Calculated properties

| compound | space group | system | method | remark | result | observed |
|---|---|---|---|---|---|---|
| NbPtS3Se | P3m1 | - | HSE06+D3(BJ) | - | calculated band gap 0.0 eV | - |
| magnesium indium selenide | Fd$\bar{3}$m | - | PET-OMAD-S (machine-learned potential) | - | E$_{f}$ -0.7 eV atom⁻¹ | - |
| SnNiIn | F$\bar{4}$3m | - | DFT (LDA) | - | atomic volume 19 Å^3/atom | - |
| AlGa$_{2}$N$_{2}$P | P3m1 | biaxial ε$_{∥}$ = -1%, (11$\bar{2}$0) plane | DFT (r2SCAN) | - | a-axis length 3.342 Å; unit-cell parameter c 8.371 Å; volumetric mass density 4.587 g/cc; average nearest-neighbor distance ⟨d$_{NN}$⟩ 2.002 Å; d$_{min}$(Ga–first shell) 1.943 Å; longest center-to-vertex distance in the Ga coordination polyhedron 2.022 Å | - |
| ZnMgS$_{2}$ | I$\bar{4}$2d | - | hybrid DFT (HSE06) | - | calculated direct gap E$_{g}$,dir 3.943 eV | - |
| platinum monosulfide | P4$_{2}$/mmc | - | DFT (r2SCAN) | - | a-axis length 3.496 Å; unit-cell parameter c 6.111 Å; volumetric mass density 10.10 g/cc; average nearest-neighbor distance ⟨d$_{NN}$⟩ 2.321 Å; d$_{min}$(Pt–first shell) 2.321 Å; longest center-to-vertex distance in the Pt coordination polyhedron 2.321 Å | a = 3.47, c = 6.11 Å (cooperite, tetragonal), density 10.254 g/cm³ (cooperite, X-ray) |
| BaSrAl4O8 | P-31m | - | DFT (LDA) | - | E$_{f}$ -3.4 eV atom⁻¹ | - |
| In$_{3}$Sc | I4/mmm | - | hybrid DFT (HSE06) | - | calculated band gap 0.0 eV | - |
| SiGe | Pmma | external pressure of 1 GPa | Tersoff (force field) | - | atomic volume 21 Å^3/atom | - |
| TlIrFeHf | F$\bar{4}$3m | - | TM | - | E$_{f}$ -0.1 eV atom⁻¹ | - |
| Mg6SnAl | P4/mmm | on the lattice of Mg6GaAl | DFT-PBEsol | - | calculated band gap 0.0 eV | - |
| KLaHf2O6 | P4/mmm | - | DFT-PBEsol | - | lowest zone-centre optic mode frequency (negative when imaginary) -61.28 cm⁻¹ | - |
| SiSSe | I2$_{1}$2$_{1}$2$_{1}$ | - | DFT (r2SCAN) | without LO-TO splitting | highest optical phonon frequency at Γ 531 cm⁻¹ | - |
| elemental tin | Pbam | - | DFT-PBEsol | without LO-TO splitting | highest optical phonon frequency at Γ 196 cm⁻¹ | Sn (β-Sn, I41/amd): highest zone-centre phonon 132.5 cm⁻¹ (Γ5 mode, neutron scattering) |
| purple plague (AuAl$_{2}$) | Fm$\bar{3}$m | (111) plane strained biaxially by -1.5%, remaining dimensions unchanged | DFT (r2SCAN) | without LO-TO splitting | highest optical phonon frequency at Γ 281 cm⁻¹ | - |
| tungsten dinitride | Fd$\bar{3}$m | biaxial ε$_{∥}$ = +3.6%, (001) plane | DFT (r2SCAN) | without LO-TO splitting | highest optical phonon frequency at Γ 1212 cm⁻¹ | - |